According to HSE06, CsPbIBr2 in Cmc21 has a computed bandgap energy of 3.57 eV.